Computed values

Q: What does harmonic transition-state theory on RPBE//rev-vdW-DF2 give for the reaction SiH3I* → SiH2I* + H* on Si-terminated TaSi2(10-12) (remark: it probably has a faster way to split; the saddle is mainly another motion than the bond's breaking; the reactant is unbound in this method, so this means little)?
A: The log10 k_fwd (s⁻¹) at 200 °C is 12.5, the log10 k_fwd (s⁻¹) at 300 °C is 12.4 and the log10 k_fwd (s⁻¹) at 400 °C is 12.3.

Task: estimate the harmonic transition-state theory on optB88-vdW//rev-vdW-DF2 result for the reaction Ti(CH3CH(CH2)CH3)I3* → Ti(CH3C(CH2)CH3)I3* + H* on Al-terminated γ-TiAl(110) (remark: the same calculation in rev-vdW-DF2 missed its lab check on barriers; further bonds break past the saddle).
Answer: log10 k_fwd (s⁻¹) at 200 °C 3.0, log10 k_fwd (s⁻¹) at 300 °C 4.8, log10 k_fwd (s⁻¹) at 400 °C 6.1 and log10 of the reverse rate constant in s⁻¹ at 300 °C, per site at unit coverages 5.3

Task: estimate the harmonic transition-state theory on r2SCAN+rVV10//rev-vdW-DF2 result for the reaction NH₂* → NH* + H* on Ir(111) precovered with 5.8 NH per nm² (slab cell with a surface area of 1.03 nm²) (remark: the same calculation in rev-vdW-DF2 missed its lab check on clean surfaces' barriers).
Answer: log10 k_fwd (s⁻¹) at 200 °C 1.4, log10 k_fwd (s⁻¹) at 300 °C 3.5, log10 k_fwd (s⁻¹) at 400 °C 5.0 and log10 of the reverse rate constant in s⁻¹ at 300 °C, per site at unit coverages 1.7

Task: estimate the harmonic transition-state theory on rev-vdW-DF2 result for the elementary step Ti(N(CH₃)₂)(NH)* + H* → Ti(NH)* + HN(CH₃)₂* over TiN(100) with mixed N/Ti termination (remark: this method missed its lab check on barriers; the saddle is only one stage's, and another may be higher; DFT didn't follow the whole path).
Answer: log10 k_fwd (s⁻¹ per site, unit coverages) at 200 °C -3.2, log10 k_fwd (s⁻¹ per site, unit coverages) at 300 °C -0.3, log10 k_fwd (s⁻¹ per site, unit coverages) at 400 °C 1.8 and log10 of the reverse rate constant in s⁻¹ at 300 °C, per site at unit coverages 8.6